BaIr (P6$_3$/mmc), (11$\bar{2}$0) surface plane, 10.5 Å film / PBEsol / WF: 2.5 eV
bcc Cr, (311) surface plane, 11.5 Å film / HSE06 / WF: 4.0 eV; vs experiment: Cr (bcc, Im-3m): work function 4.58 eV (photoelectric)
V2Ir3Al (P4/mmm), (110) surface, 3.9 Å film / r2SCAN+SOC / WF: 4.9 eV
V$_2$Pt (Fmmm), (001) surface plane, 11.7 Å film / PBEsol / WF: 5.0 eV
Nb11Mo (Cmmm), (010) surface, 13.8 Å film / PBEsol / WF: 4.6 eV
Ca$_5$Mg$_4$Al (P4/mmm), (110) surface plane, 8.2 Å film / MS0 / WF: 3.1 eV
Ti$_5$Ni$_7$ (P$\bar{3}$m1), (10$\bar{1}$0) surface plane, 12.4 Å film / r2SCAN / WF: 4.1 eV
Ti$_3$WNi$_2$ (P4/mmm), (101) surface plane, 11.7 Å film / PBEsol / WF: 4.2 eV
MgLaPd$_2$Ge$_2$, (10$\bar{1}$0) slab, about 8 Å thick (on the ordered crystal's own axes), with Pt for the outermost Pd / TM / WF: 3.7 eV
Cu$_5$In (P$\bar{6}$2m), (10$\bar{1}$0) surface plane, 4.0 Å film / SG4 / WF: 4.2 eV
AlB$_7$N$_4$P$_4$ (Cm), atomically thin sheet, 2 layers / LDA (remark: doubtful: the k-mesh, or the interpolation on it, may be too coarse) / WF: 5.3 eV
Y2SiSe (R-3m), (10-10) surface, 3.5 Å film / r2SCAN+D3(BJ) / WF: 4.0 eV
Zr$_3$NO (R$\bar{3}$), (0001) surface plane, 10.4 Å film / HISS / WF: 4.3 eV
HfTi$_2$Sb (Cmcm), (110) surface plane, 7.6 Å film / r2SCAN+D3(BJ)-ATM / WF: 3.6 eV
Fe$_2$Zr$_3$Si$_4$ (C2/m), (010) surface plane, 3.9 Å film / LDA (remark: doubtful) / WF: 3.6 eV
FePd$_3$ (I4/mmm), (100) surface plane, 7.7 Å film / PBEsol / WF: 4.9 eV